DFT results

Calculations on CaHfS3 [Pnma] with the study of doping limits (r2SCAN+rVV10, against HSE06's band edges) yield a VBM-referenced Fermi energy at the hole-doping limit of 0.05 eV and an n-type Fermi-level limit below E<sub>C</sub> of -0.67 eV.

Calculations on K4V2O7 [P212121] with DFT-r2SCAN yield a computed bandgap of 4.16 eV.